{"formula": "gaseous SnClI", "case": "name: chloroiodotin", "xc": "G0W0@ωB97X-D3(BJ)//ωB97X-D3(BJ)", "binding energy of occupied level 1 (counted from the highest, with levels of like energy grouped) [eV]": 9.5}
{"formula": "N_O near the a-HfO2/a-InGaZn4O7 interface", "case": "z = 2.8 Å into a-HfO2 (z = 0 at interface 2), bonding neighbors: 3 Hf, 1 Zn", "xc": "r2SCAN meta-GGA", "remark": "one site in one model; one charge is only metastable; includes a wider rearrangement of the stack; not converged with the cell's size; the same calculation in HSE06 missed its lab check", "transition level above valence band of amorphous InGaZn4O7 (+1/0) [eV]": 1.34}